[transition-state theory on r2SCAN+rVV10 (no better than guessing on published processes)] clean Cu(111) vs. methylated amorphous SiO₂ as a proxy for SiOCH, with Si-CH₃ and OH densities of 2.8 and 1.4 nm⁻², initial uptake of (ethylcyclopentadienyl)(pyrrolyl)ruthenium after the inhibitor (dimethylamino)trimethylsilane (100 Pa; a layer with a one-molecule gap in each cell wherever it stays, which leaves SiOCH with none), precursor supplied at 10 Pa (remark: this method missed its lab check on sticking probabilities; first steps on ideal surfaces, not a film's selectivity; one patch of a glass that a learned potential made; the limits are for a further step that takes 1 s or no time; the slab may have a lower form; this approach missed its lab check on selectivity; uptake on Cu(111) may be too high): lower limit of log10 of the uptake-rate ratio Cu(111)/SiOCH at 250 °C = 8.4, maximum log10 ratio of uptake rates, Cu(111) over SiOCH, at 250 °C (upper bound) = 11.4